Calculated properties

PET-MAD-S 1.6 (machine-learned potential) predicts that A15 AuV$_{3}$ (biaxial ε$_{∥}$ = +0.8%, (110) plane) (remark: without LO-TO splitting) has a highest zone-center phonon frequency of 245 cm⁻¹.

DFT (PBEsol) predicts that tetragonal BaCuAlSi$_{2}$ (barium copper aluminum silicide) (I$\bar{4}$m2) has a volume of 19.2 Å³ per atom.

DFT (PBEsol) gives Li2O (Fm-3m) (+1% uniaxial strain along [001], other dimensions held) an energy relative to the unstrained cell of 0.310 meV/atom and a uniaxial stress, positive in tension of 2.068 GPa.

DFT (PBEsol) predicts that rhombohedral Cu$_{5}$Ge (copper germanide) (R32) (+2.4% (0001) biaxial strain, out-of-plane dimension fixed) has a calculated band gap of 0.00 eV.

r2SCAN meta-GGA predicts that rhombohedral ordered Cd$_{0.8}$Hg$_{0.2}$Te (R3m) (applied [11$\bar{2}$0]–[0001] shear of +3%) has an energy relative to the unstrained cell of 1.205 meV/atom and a shear stress of 0.364 GPa.

DFT (PBEsol) predicts that Mg2ZnO3 (P-6m2) has a lowest optical phonon at the zone centre (negative if imaginary) of 105.0 cm⁻¹, a mean lattice thermal conductivity at 300 K of 25.09 W/(m K), a lattice thermal conductivity across the c axis at 300 K of 23.28 W/(m K), a lattice thermal conductivity along the c axis at 300 K of 28.71 W/(m K) and a mean lattice thermal conductivity at 300 K with a single isotope of each element of 25.91 W/(m K).

r2SCAN meta-GGA predicts that monoclinic KAuS$_{3}$ (potassium gold sulfide) (C2/c) has a calculated smallest direct gap of 2.271 eV.

HISS gives Cd3ZnTe4 (Pm) a mean electron effective mass of 0.12 electron masses.

DFT-LDA predicts that rhombohedral MgO$_{3}$Sb (R$\bar{3}$) has a mean electron effective mass of 0.75 electron masses.

WC gives trigonal ordered Zn$_{0.5}$Hg$_{0.5}$Te (P3m1) (biaxial ε$_{∥}$ = -1.5%, (11$\bar{2}$0) plane) (remark: doubtful: the gap is so narrow that the bands may be crossed or inverted) a calculated band gap of 0.12 eV.

HSE06 hybrid DFT predicts that trigonal CdS (cadmium sulfide) (P3$_{1}$21) (remark: doubtful) has a lowest optical phonon at the zone centre (negative if imaginary) of 15.44 cm⁻¹.

PET-MAD-S 1.6 (machine-learned potential) gives Au3Cl3Cs3KRb2 (No. 8) a formation energy of -1.24 eV per atom.

DFT (PBEsol) predicts that tetragonal Ba$_{2}$H$_{2}$Se (I4/mmm) has a volume of 23.3 Å³ per atom.

r2SCAN meta-GGA predicts that orthorhombic AlAsGa$_{2}$P$_{4}$ (Amm2) has a density of states within about 0.2 eV of the Fermi level of 0.184 states/eV per atom.

PET-OMat-S (machine-learned potential) predicts that half-Heusler PbPtZr has a formation energy of -0.73 eV per atom.

r2SCAN+SOC predicts that B19 WIr (Pmma) (+1.6% biaxial strain in the (001) plane) has a density of states within about 0.2 eV of the Fermi level of 0.593 states/eV per atom, a mean Fermi velocity of 5.348 10⁵ m/s, an energy relative to the unstrained cell of 17.32 meV/atom and a mean in-plane stress, positive in tension of 11.34 GPa.

MACE-MPA-0 (machine-learned potential) gives Ba3Au2Cd2As4 (P-3m1) a bulk modulus of 51 GPa.

DFT-LDA predicts that CsKLi4LaAcAs4 (Cm) (remark: doubtful) has a mean electron effective mass of 0.25 electron masses.

HSE12s predicts that hexagonal Mg$_{3}$Y$_{3}$PdSi$_{2}$ (magnesium yttrium palladium silicide) (P$\bar{6}$2m) has a density of states within about 0.2 eV of the Fermi level of 0.274 states/eV per atom.

PET-OMat-S (machine-learned potential) gives Ruddlesden-Popper O$_{4}$Sr$_{2}$Ti (applied [001]–[110] shear of +0.75%) an energy relative to the unstrained cell of 0.180 meV/atom and a shear stress of 0.545 GPa.

HSE06 hybrid DFT gives TiTaCr4 (F-43m) a calculated band gap of 0.00 eV.

HISS predicts that TiRuCoGa (F-43m) (at 8 GPa) has a volume of 12.3 Å³ per atom.

HSE06 hybrid DFT predicts that monoclinic Ca-Ni-Zn-Al compound CaNi$_{3}$ZnAl (P2/m) (uniaxial strain ε = -1.5% along [100]) has a calculated band gap of 0.00 eV.

DFT (PBEsol) predicts that orthorhombic Ta-W-Ti compound Ta$_{2}$WTi$_{3}$ (Amm2) has a resistivity at 300 K of 46.5 μΩ cm.

PET-OMAD-S (machine-learned potential) gives rhombohedral Al$_{5}$As$_{2}$BiP$_{2}$ (R3m) (biaxial ε$_{∥}$ = -1.5%, (0001) plane) a lowest optical phonon at the zone centre (negative if imaginary) of 34.98 cm⁻¹.

DD-RSH-CAM gives Ga7AlS8 (P3m1) a calculated band gap of 2.54 eV.

TM gives trigonal Cd$_{2}$PbSSe$_{2}$ (P$\bar{3}$m1) a calculated smallest direct gap of 1.192 eV.

HSE06+D3(BJ) predicts that Bi3SbSe2Te4 (R3m) has a calculated band gap of 0.64 eV.

DFT (PBEsol) gives rhombohedral Cd$_{3}$SeTe$_{3}$Zn (R3m) (biaxial ε$_{∥}$ = -0.75%, (10$\bar{1}$0) plane) a volume of 30.8 Å³ per atom.

DFT-LDA gives monoclinic ordered RuAl$_{1.75}$In$_{1.25}$ (Cm) (remark: doubtful: it includes the strain energy of another functional's geometry) a formation energy of -0.30 eV per atom.

DFT (PBEsol) gives rhombohedral HgCd$_{3}$ZnTe$_{5}$ (mercury cadmium zinc telluride) (R3m) (remark: without LO-TO splitting) a highest zone-center phonon frequency of 181 cm⁻¹.

DFT (PBEsol) gives Y2Sc2CSn2 (I4/mmm) a formation energy of -0.90 eV per atom.